First-principles data

r²SCAN+U predicts that K3NiBrF6 [P4/mbm, #127] has a mean Bader basin volume (K) of 20.6 Å³, a mean Bader basin volume (Ni) of 6.1 Å³, a mean Bader basin volume (Br) of 39.0 Å³ and a mean Bader basin volume (F) of 16.0 Å³.

r²SCAN+U shifted to the HSE06 gap gives Rb3MoF8 [Cmc2_1, #36] a theoretical onset above band gap of 0.78 eV, an onset of direct absorption at 10 per μm of 5.57 eV, a direct absorption at 589 nm of 0.00 per μm and an efficiency of an ideal solar cell 0.5 μm thick by direct absorption of 1.7 %.

r²SCAN+rVV10 predicts that RbTlTe5 [Cm] has a distance to the next valence band of 0.87 eV.

DFT-r2SCAN predicts that Pd13Pt3 [Amm2, #38] has a nearest neighbours (Pt–Pt) of 2.75 Å and a nearest neighbours (Pd–Pd) of 2.76 Å.

DFT-r2SCAN gives ordered Ta0.5Nb0.5Ga [Pmc2_1, #26] a states at the Fermi level of 0.18 per eV per atom.

DFT-r2SCAN gives Ca3Ni2Ga4 [C2/m, #12] a states at the Fermi level per eV per atom of its element (Ca 3d) of 0.40, a states at the Fermi level per eV per atom of its element (Ni 3d) of 0.64, a states at the Fermi level per eV per atom of its element (Ga 4s) of 0.039 and a states at the Fermi level per eV per atom of its element (Ga 4p) of 0.49.

r²SCAN+rVV10 shifted to the HSE06 gap gives BaAg2SiTeSe3 [P1, #1] a theoretical onset above band gap of 1.14 eV, an onset of direct absorption at 10 per μm of 2.93 eV, a direct absorption at 589 nm of 0.59 per μm and an efficiency of an ideal solar cell 0.5 μm thick by direct absorption of 11.6 %.

DFT-r2SCAN gives Hf9Mo4P [P6_3/mmc, #194] a mean Bader basin volume (Hf) of 18.3 Å³, a mean Bader basin volume (Mo) of 22.0 Å³ and a mean Bader basin volume (P) of 23.4 Å³.

r²SCAN + SOC predicts that Na2ThGeS4 [P2/m, #10] has a valence spin splitting of 0.00 meV, a valence spin splitting coefficient α of 0.00 eV Å, a conduction spin splitting of 0.00 meV and a conduction spin splitting coefficient α of 0.00 eV Å.

r²SCAN+rVV10 predicts that LaY2Te3 [P-3m1, #164] has a plasma frequency of 4.99 eV, a rms Fermi velocity of 6.92 ×10⁵ m/s, a resistivity times mean free path of 14.5 ×10⁻¹⁶ Ω m², a lowest plasma frequency of 4.89 eV, a highest plasma frequency of 5.18 eV and a resistivity times mean free path along best axis of 13.7 ×10⁻¹⁶ Ω m².

r²SCAN+U predicts that Ba2CaMnO6 [C2/c, #15] has a shear modulus of 56.0 GPa, a Young's modulus of 144 GPa, a Poisson ratio of 0.29, a density of 5.39 g/cm³, a hydrostatic bulk modulus of 113 GPa and a universal anisotropy index of 0.37.

DFT-r2SCAN gives GaCr5Se8 [C2/m, #12] a mean electron mass of 1.20 m_e.